First-principles data

| Compound | System | Theory | Remark | Result |
|---|---|---|---|---|
| wurtzite ZnO with 8.33% Cd on the cation sublattice | stress-free, one quasi-random Zn44Cd4O48 cell | HSE06 | not checked against measurements | lattice constant a 3.280 Å; lattice constant c 5.259 Å |
| NaCl-type Al₀.₇₅Sc₀.₂₅N with In substituting 2.08% of the cations | stress-free, one quasi-random Al35Sc12InN48 cell | PBEsol | not checked against measurements | lattice constant a 4.187 Å |